Computed values

1. LiGe₂N₃ (space group Cmc2₁, #36): r²SCAN compression modulus 136 GPa